First-principles data

Within PET-MAD-S 1.6 (machine-learned potential), HfMo$_2$N$_3$ (space group C2/m, monoclinic) (C2/m configuration, 33% heteroatomic pairs) is found to have an average volume per atom of 10.7 A^3/atom.
GaAlPBi (space group Pmm2, orthorhombic) was studied in rSCAN, where its average volume per atom equals 25.8 A^3/atom.
LiScS$_2$ (space group R$\bar{3}$m, rhombohedral) was studied in DFT (r2SCAN) (remark: without LO-TO splitting), where its maximum zone-center phonon frequency (no LO-TO splitting) equals 372 cm⁻¹.
Within DFT (PBE), a freestanding sheet of Zr$_3$TiS$_8$ is found to have an electron affinity χ of 5.59 eV.
HfZrSe$_2$Te$_2$ (space group Pm, monoclinic) (-0.8% [001] uniaxial strain) was studied in PBE+D3(BJ), where its electronic density of states near the Fermi level (within about 0.2 eV) equals 0.215 states/eV per atom, its strain-induced change in total energy equals 0.502 meV atom⁻¹ and its σ (uniaxial, tension positive) equals -0.695 GPa.
Ru$_4$GeSi$_3$ (space group Pm, monoclinic) was studied in SevenNet-l3i5 (machine-learned potential) (remark: without LO-TO splitting), where its maximum zone-center phonon frequency (no LO-TO splitting) equals 396 cm⁻¹.
HgZnSn$_2$O$_6$ (space group R3, rhombohedral) ((0001) plane strained biaxially by +1.2%) was studied in optB88-vdW, where its strain-induced change in total energy equals 3.492 meV atom⁻¹ and its average in-plane stress (σ$_{xx}$ + σ$_{yy}$)/2 (tensile > 0) equals 3.396 GPa.
Na$_2$GeO$_3$ (sodium germanate) (space group Cmc2$_1$, orthorhombic) (biaxially strained by +2.25% in the (001) plane, cell otherwise fixed) was studied in DFT (PBEsol), where its mean NN distance equals 1.964 angstrom, its d$_{min}$(O–first shell) equals 1.738 angstrom and its maximum distance from O to its first-shell neighbors equals 1.839 angstrom.
Hg2SSe (space group R3m) was studied in DFT (LDA) (remark: doubtful), where its c-axis lattice parameter equals 20.68 angstrom.
cubic LaAlO3 (space group Pm-3m) (+1.5% biaxial strain in the (001) plane) was studied in DFT (LDA), where its ρ equals 6.622 g/cm3, its mean NN distance equals 2.033 angstrom, its d$_{min}$(La–first shell) equals 2.656 angstrom, its maximum distance from La to its first-shell neighbors equals 2.689 angstrom and its strain along the (001) plane normal equals -1.038 %. Experiment gives unstrained LaAlO3 (pseudocubic perovskite, R-3c) a density of 6.51 g/cm³ (single crystal, 298 K).
Within PET-OMat-S (machine-learned potential), Al$_4$PAs$_3$ (space group P$\bar{4}$3m, cubic) (+1% [001] uniaxial strain) is found to have a strain-induced change in total energy of 0.586 meV atom⁻¹ and a σ (uniaxial, tension positive) of 0.800 GPa.
Within DFT (r2SCAN), Zn$_2$SSe (space group P3m1, trigonal) ((0001) plane strained biaxially by +2.25%) is found to have an electron band mass of 0.17 mₑ.